Simulation summary

formula & symmetry & system & method & result \\
\hline
tetragonal La$_{3}$Tl$_{4}$ & I4/mmm & - & a learned potential, on a structure that the potential relaxed and DFT didn't & mean atomic volume of the structure optimised with a machine-learned potential and not with DFT 29.09 Å^3/atom; MLIP formation energy (MLIP-relaxed structure, no DFT relaxation) -0.478 eV atom⁻¹; energy relative to competing phases from a machine-learning potential, on a geometry optimized with the potential but not with DFT 90 meV per atom \\
orthorhombic chlorine & Cmce & no spin & PBE & heat of formation -0.05 eV atom⁻¹ \\
orthorhombic NdO$_{3}$Sm & Cmc2$_{1}$ & compare: mixture & LDA against the same mixture & LDA energy relative to the mixture of competing phases 14 meV per atom \\
monoclinic BrClPt & P2$_{1}$ & - & HSE06+D3 & theoretical E$_{gap}$ 2.04 eV \\